Computed values

Calculations on NaIn<sub>3</sub>Cl<sub>4</sub> (space group R3m, #160) with G0W0 from r2SCAN (with r2SCAN's spin-orbit coupling added) yield a minimum vertical band gap from one-shot GW with spin-orbit coupling of 2.83 eV and a calculated minimum direct gap minus fundamental gap from G0W0 with spin-orbit coupling of 0.15 eV.